Calculated properties

Within r2SCAN+U, KCr2F6 [P4mm] is found to have a calculated energy gap of 0.00 eV.
cubic Rb2NaAlBr6 [Fm-3m] was studied in HSE, where its calculated energy gap equals 3.84 eV.
K2Zn(CO3)2 [R-3m] was studied in HSE, where its calculated energy gap equals 5.08 eV.
Tl3SbTeSe2 [Cm] was studied in HSE, where its calculated energy gap equals 1.20 eV.
Within HSE, cubic ThOsO4F4 [F-43m] is found to have a calculated energy gap of 3.79 eV.
Within HSE, CsTl4Br5 [C2/m] is found to have a calculated energy gap of 3.15 eV.
Within HSE, tetragonal Cs2HgF2 [P4/nmm] is found to have a calculated energy gap of 1.30 eV.
Within HSE, MgMn2As2 [P-3m1] is found to have a calculated energy gap of 1.50 eV.